{"compound": "the reaction SiCl2I2* → SiCl2I* + I* on Si-terminated tetragonal MoSi2(112)", "method": "harmonic transition-state theory on optB88-vdW//rev-vdW-DF2", "remark": "the same calculation in rev-vdW-DF2 missed its lab check on barriers", "log10 of the reverse rate constant in s⁻¹ at 300 °C, per site at unit coverages": 1.0, "log10 of the reactive sticking coefficient at 300 °C": 0.0}
{"compound": "dissociation of adsorbed SiClI3 into SiClI2* and I* on Si-terminated TaSi2(10-12)", "method": "harmonic transition-state theory on optB88-vdW//rev-vdW-DF2", "remark": "the same calculation in rev-vdW-DF2 missed its lab check on barriers; the surface itself rearranges", "log10 of the reverse rate constant in s⁻¹ at 300 °C, per site at unit coverages": -2.1}
{"compound": "hfac* + HCOOH* → Hhfac* + HCOO* on Ru(0001)", "system": "Hhfac: hexafluoroacetylacetone (enol), hfac: hexafluoroacetylacetonate", "method": "harmonic transition-state theory on rev-vdW-DF2", "remark": "this method missed its lab check on barriers", "log10 of the reverse rate constant in s⁻¹ at 300 °C, per site at unit coverages": 7.6}
{"compound": "reaction HCl* → Cl* + H* on Al-terminated θ-CuAl2(001) precovered with 5.5 Cl per nm²", "system": "surface cell area 1.46 nm²", "method": "harmonic transition-state theory on rev-vdW-DF2", "remark": "this method missed its lab check on clean surfaces' barriers", "log10 of the reverse rate constant in s⁻¹ at 300 °C, per site at unit coverages": 3.0}
{"compound": "the reaction BH* → B* + H* on Mo(110) precovered with 8.9 Cl per nm²", "system": "1.12 nm² cell", "method": "harmonic transition-state theory on rev-vdW-DF2", "remark": "this method missed its lab check on clean surfaces' barriers; the surface itself rearranges; the layer rearranges into a higher form than its reference, and a lower one may exist; an adsorbed atom has sunk below the surface; the barrier may be too high, as the path starts above the reactants' lowest state", "log10 of the reverse rate constant in s⁻¹ at 300 °C, per site at unit coverages": 7.7}
{"compound": "reaction Rh(CH3CH(CH2)CH3)(PF3)2* → Rh(CH3C(CH2)CH3)(PF3)2* + H* on Al/Rh-terminated RhAl(110)", "method": "harmonic transition-state theory on optB88-vdW//rev-vdW-DF2", "remark": "the same calculation in rev-vdW-DF2 missed its lab check on barriers; a bond is so stretched that an adsorbate may be little more than its pieces; further bonds break past the saddle", "log10 of the reverse rate constant in s⁻¹ at 300 °C, per site at unit coverages": 5.3}
{"compound": "formation of C2H2* and H* from adsorbed CH2CH on (010)-oriented ScSi with Sc/Si surface termination (Miller indices for c < a < b)", "method": "harmonic transition-state theory on RPBE//rev-vdW-DF2", "remark": "the program warned about an electronic state", "log10 of the reverse rate constant in s⁻¹ at 300 °C, per site at unit coverages": 3.9}
{"compound": "dissociation of adsorbed AlHF into adsorbed AlH and F on Rh(111)", "method": "harmonic transition-state theory on RPBE//rev-vdW-DF2", "log10 of the reverse rate constant in s⁻¹ at 300 °C, per site at unit coverages": 12.0}
{"compound": "SiN* → N* + Si* step on silicon-terminated NbSi2(10-12)", "method": "harmonic transition-state theory on r2SCAN+rVV10//rev-vdW-DF2", "remark": "the same calculation in rev-vdW-DF2 missed its lab check on barriers; the surface itself rearranges", "log10 of the reverse rate constant in s⁻¹ at 300 °C, per site at unit coverages": 7.1}
{"compound": "reaction Ti(N(CH3)2)2Cl2* → Ti(CH3NCH2)(N(CH3)2)Cl2* + H* on Si-terminated C54-TiSi2(111)", "method": "harmonic transition-state theory on RPBE//rev-vdW-DF2", "remark": "the barrier may be too low, as DFT didn't follow the whole path", "log10 of the reverse rate constant in s⁻¹ at 300 °C, per site at unit coverages": 9.5, "log10 of the reactive sticking coefficient at 300 °C": -21.1}
{"compound": "the reaction SiI3N(C(CH3)(NCH(CH3)2))(CH(CH3)2)* → SiI2N(C(CH3)(NCH(CH3)2))(CH(CH3)2)* + I* on Co/Si-terminated CoSi(100)", "method": "harmonic transition-state theory on optB88-vdW//rev-vdW-DF2", "remark": "the same calculation in rev-vdW-DF2 missed its lab check on barriers; only an estimate, as no saddle converged", "log10 of the reverse rate constant in s⁻¹ at 300 °C, per site at unit coverages": 4.4, "log10 of the reactive sticking coefficient at 300 °C": 0.0}
{"compound": "the reaction BHF2* → BF2* + H* on Ir(111)", "method": "harmonic transition-state theory on RPBE//rev-vdW-DF2", "remark": "no saddle was found on the path; a reactant or product has no intact minimum", "log10 of the reverse rate constant in s⁻¹ at 300 °C, per site at unit coverages": 5.6}
{"compound": "the reaction CH3C* → CH3* + C* on Al-terminated Al3Ti(110)", "method": "harmonic transition-state theory on RPBE//rev-vdW-DF2", "remark": "a lower minimum than the products' lies just after the saddle", "log10 of the reverse rate constant in s⁻¹ at 300 °C, per site at unit coverages": 1.9}
{"compound": "AlH(CH3)2I_ad → AlH(CH3)2_ad + I_ad on Al-terminated γ-TiAl (110)", "method": "harmonic transition-state theory on optB88-vdW//rev-vdW-DF2", "remark": "the same calculation in rev-vdW-DF2 missed its lab check on barriers; only an estimate, as no saddle converged", "log10 of the reverse rate constant in s⁻¹ at 300 °C, per site at unit coverages": 9.6}
{"compound": "the reaction Co(PF3)* → Co* + PF3* on Co(0001)", "method": "harmonic transition-state theory on r2SCAN+rVV10//rev-vdW-DF2", "remark": "the same calculation in rev-vdW-DF2 missed its lab check on barriers; no saddle, as the path falls straight to the products", "log10 of the reverse rate constant in s⁻¹ at 300 °C, per site at unit coverages": 11.7}
{"compound": "surface reaction SiI3OC(CH3)(CHC(CH3)(O))(ads) → acac(ads) + SiI3(ads) on CsCl-type RuSi(110) with Ru/Si termination", "system": "acac: acetylacetonate", "method": "harmonic transition-state theory on optB88-vdW//rev-vdW-DF2", "remark": "the same calculation in rev-vdW-DF2 missed its lab check on barriers; it probably has a faster way to split; only an estimate, as no saddle converged", "log10 of the reverse rate constant in s⁻¹ at 300 °C, per site at unit coverages": -3.8, "log10 of the reactive sticking coefficient at 300 °C": 0.0}